Formula; Symmetry; Method; ΔE_coh (DMC − DFT) [eV/atom]
orthorhombic KAlSiSe4; I222; diffusion Monte Carlo on cohesion (with LDA's fixed nodes, against r²SCAN+rVV10); -0.04
wurtzite-derived Mg2SbN3; Cmc21; diffusion Monte Carlo on cohesion (with LDA's fixed nodes, against r²SCAN); 0.04
monoclinic SbO(PO4); C2/c; diffusion Monte Carlo on cohesion (with LDA's fixed nodes, against r²SCAN+rVV10); -0.11
tetragonal SbPO4; P4/nmm; diffusion Monte Carlo on cohesion (with LDA's fixed nodes, against r²SCAN+rVV10); -0.13
cubic BeTe; F-43m; diffusion Monte Carlo on cohesion (with LDA's fixed nodes, against r²SCAN+rVV10); -0.25
CaBe2N2; I4/mcm; diffusion Monte Carlo on cohesion (with LDA's fixed nodes, against r²SCAN); -0.23
rhombohedral SiI2; R-3; diffusion Monte Carlo on cohesion (with LDA's fixed nodes, against r²SCAN); 0.04
rock-salt CaTe; Fm-3m; diffusion Monte Carlo on cohesion (with LDA's fixed nodes, against r²SCAN); -0.06
monoclinic Mg2ZrB4O10; Pc; diffusion Monte Carlo on cohesion (with LDA's fixed nodes, against r²SCAN); -0.11
AlN; -; diffusion Monte Carlo on cohesion (with LDA's fixed nodes, against r²SCAN); 0.01
B4C; Cm; diffusion Monte Carlo on cohesion (with LDA's fixed nodes, against r²SCAN); -0.12
orthorhombic MgB2C2; Pbcn; diffusion Monte Carlo on cohesion (with LDA's fixed nodes, against r²SCAN+rVV10); -0.24
orthorhombic SiNI; Pca2_1; diffusion Monte Carlo on cohesion (with LDA's fixed nodes, against r²SCAN); 0.10
SiB5C; C2/m; diffusion Monte Carlo on cohesion (with LDA's fixed nodes, against r²SCAN); -0.10
monoclinic AlBO3; P2_1/c; diffusion Monte Carlo on cohesion (with LDA's fixed nodes, against r²SCAN); -0.01
tetragonal SrBr2; P4_2/mnm; diffusion Monte Carlo on cohesion (with LDA's fixed nodes, against r²SCAN); 0.06
Be3SiS5; P63mc; diffusion Monte Carlo on cohesion (with LDA's fixed nodes, against r²SCAN); -0.15
Ca2NF; R-3m; diffusion Monte Carlo on cohesion (with LDA's fixed nodes, against r²SCAN); -0.20
orthorhombic BaBeO2; Cmce; diffusion Monte Carlo on cohesion (with LDA's fixed nodes, against r²SCAN); -0.17
rhombohedral BaAl2O(BO3)2; R32; diffusion Monte Carlo on cohesion (with LDA's fixed nodes, against r²SCAN+rVV10); -0.16
chalcopyrite MgSiN2; -; diffusion Monte Carlo on cohesion (with LDA's fixed nodes, against r²SCAN); -0.03
monoclinic ZrBr4; P2/c; diffusion Monte Carlo on cohesion (with LDA's fixed nodes, against r²SCAN+rVV10); -0.02
chalcopyrite MgSiAs2; I-42d; diffusion Monte Carlo on cohesion (with LDA's fixed nodes, against r²SCAN); -0.05
alpha-Al2O3; R-3c; diffusion Monte Carlo on cohesion (with LDA's fixed nodes, against r²SCAN+rVV10); -0.10